DFT results

1. Ti (P6₃/mmc), substitutional Sb on the Ti site at the maximum of the generalized stacking fault energy (GSFE) curve for 1/3[1̄21̄0] slip on the (101̄0) plane: PBEsol on r2SCAN geometries (remark: not checked against measurements) segregation energy at the site closest to the fault plane (negative = bound) 0.096 eV, ΔE_seg (most favorable site near the fault, negative = segregation favored) -0.253 eV